compound; system; functional; remark; result
H-terminated Ge(111); "reaction Ge2H6(g) + H* → GeH3* + GeH4(g) (exchange with a surface group; the molecule's Ge atom gives one of its own H atoms to the leaving group, and takes the surface's) at a surface Ge atom, 1.25 nm² supercell"; r2SCAN+rVV10; the saddle covers only part of the step; "d(Ge–Ge) at the TS (bond formed) 4.37 Å; TS bond distance Ge-H, shorter of the two bonds formed in the reaction 2.24 Å; TS bond distance Ge-H, longer of the two bonds formed in the reaction 2.97 Å; R(Ge-Ge) in the transition-state geometry, bond broken 2.65 Å; TS bond length of the shorter of the two Ge–H bonds that are cleaved 1.54 Å; R(Ge-H) in the transition-state geometry, longer of the two bonds broken 1.56 Å"
clean silicon (001) surface with a 2×1 reconstruction; reaction Ge2H6(g) → Ge2H5* + H* (dissociative adsorption) at neighbouring atoms of two dimers in one row (bare Ge and bare Ge), 2.36 nm² supercell; r2SCAN+rVV10; -; "d(Ge–Ge) at the TS (bond formed) 2.93 Å; d(H–Ge) at the TS (bond formed) 1.84 Å; TS bond length of the Ge–H bond that is cleaved 1.73 Å; ν_i(TS), lower bound 150 1/cm"